We ran PBEsol on AcAg$_{2}$BSe$_{4}$ (I222) and found that its formation energy per atom is -0.71 eV atom⁻¹.
When VZr$_{2}$Se$_{2}$S$_{4}$ (C2/m) is calculated with HSE06+D3(BJ) (remark: doubtful: the cell isn't fully relaxed), the formation energy per atom is -1.46 eV atom⁻¹.
When HgAl4As4Se (R3m) is calculated with HSE06, the formation energy per atom is -0.57 eV atom⁻¹.
We ran r2SCAN+D3(BJ) on Sb$_{2}$PS$_{2}$ (C2/m) and found that its formation energy per atom is -0.25 eV atom⁻¹.
When ScBiS$_{3}$ (R3c) is calculated with PBEsol, the formation energy per atom is -1.16 eV atom⁻¹.
When Ba2Au3Ga (Pmm2) is calculated with r2SCAN+rVV10 (remark: doubtful: it includes the strain energy of another functional's geometry), the formation energy per atom is -0.74 eV atom⁻¹.
We ran r2SCAN on Sc$_{3}$Sb$_{2}$S (Immm) and found that its formation energy per atom is -1.42 eV atom⁻¹.
When WPtS$_{3}$Se (P3m1) is calculated with r2SCAN+rVV10, the formation energy per atom is -0.48 eV atom⁻¹.